| formula | symmetry | case | theory | remark | result |
|---|---|---|---|---|---|
| intermediate of the InF2(H2O)-NHIn(OH)2(H2O) + HF reaction (InN cluster model, In–N cleavage, in water) | - | 3 further explicit waters, etchant at 1 mol/L, a path on which the metal first binds the new group; at this point: with the bond whole and a new group other than water on the metal | ωB97M-V/SMD//B3LYP-D4 | - | In-N Wiberg bond order (bond to the leaving group) 0.44; net atomic charge of the indium centre from intrinsic atomic orbitals 1.62 e; IAO charge on the leaving N -1.01 e |
| monoclinic ZrO2 | P2_1/c | Au substitutional on Zr, net spin 1 μB at charge 0 and 0 μB at charge -1 | HISS | one charge is never the lowest (negative U); such barriers missed their lab check, and real ones can be far lower | classical barrier to electron trapping by the defect in charge state 0, from configuration-coordinate curves 1.48 eV; ΔE_b for e⁻ capture (Marcus), initial charge state 0 1.42 eV |
| zeta-Nb2O5 | - | interstitial Co atom, with the pure elements as reservoirs | r2SCAN with HSE06 band edges | a lower state may be missing; not checked against measurements | formation energy for E_F in the middle of the band gap -1.96 eV; equilibrium charge state for a mid-gap Fermi level 3 e |
| single Co adatom on Al(111) with 0.25 ML Mn substituted into the top layer | - | - | PBEsol | the adatom is metastable, as it's lower once it enters or rearranges the surface; the adatom is partly embedded, or the surface buckles under it; functionals disagree on its spin; the added element's arrangement is assumed | shortest interatomic distance to Mn at the equilibrium adsorption site (lowest in energy) 2.19 Å; h_ad at the global-minimum site (zero at the clean surface's outermost atom) 0.35 Å; Bader charge at the most stable site -2.14 e; adatom local spin magnetic moment, magnitude, by Hirshfeld analysis at the energetically most favourable site 0.14 Bohr magnetons |
| decomposition of adsorbed SiI3N(C(CH3)(NCH3))(CH3) to adsorbed SiI2N(C(CH3)(NCH3))(CH3) and adsorbed I over the Co/Si-terminated (110) surface of CoSi2 | - | - | rev-vdW-DF2 | this method missed its lab check; the saddle has no imaginary mode on a rigid slab; DFT didn't follow the whole path | transition-state energy referenced to the vapor-phase reactant -0.97 eV |
| Hf0.5Zr0.5O2 (polar orthorhombic Pca2₁) doped with Er on 6.25% of the cation sublattice and charge-balanced by vacancies on 1.56% of O sites | - | (001) film at -2% biaxial strain, one quasi-random Hf15Zr15Er2O63 cell, uniform polarization reversal through the tetragonal structure | r2SCAN+rVV10 | this method missed its lab check; real films switch at far lower fields | intrinsic switching field from the maximum slope of the energy path, forward 10.5 MV/cm; intrinsic coercive field from the maximum slope of the switching path, backward 8.0 MV/cm |
| HfZrO4 | Pc | C on O's site next to Sc on Hf's site, polar orthorhombic phase, Hf and Zr in alternate (001) planes, charge -1, on the O site with 2 Hf at 2.04 to 2.13 Å and 1 Zr at 2.17 Å | r²SCAN | - | O Bader charge (one atom, 1.4 Å from the defect center) -1.20 e; O Bader charge (one atom, 2.3 Å from the defect center) -1.35 e; O Bader charge (one atom, 2.4 Å from the defect center) -1.31 e; Zr Bader charge (one atom, 2.6 Å from the defect center) 2.49 e; O Bader charge (one atom, 2.7 Å from the defect center) -1.34 e; O Bader charge (one atom, 2.8 Å from the defect center) -1.34 e |
| orthorhombic Hf0.5Zr0.5O2 between W(001) electrodes with 6.0 more O per nm² | - | O vacancy (1.4 Å outside the electrode's outer plane that the polarization points away from; nearest its centre are O at 0.1 Å, W at 2.1 Å and Hf at 2.1 Å) in a stack | PBEsol on r2SCAN geometries | atoms' shifts narrowly missed their lab check; one small model of the interface; the stack has a lower, rebuilt form; atoms move off their sites; the defect has rebonded away from its first site | defect-induced chemical shift of the oxygen 1s binding energy (initial state, one atom, higher-valued of 2 environments at 3.5 Å from the defect centre) 0.09 eV; initial-state shift in the 1s binding energy of one oxygen atom caused by the defect centered 3.7 Å away -0.01 eV |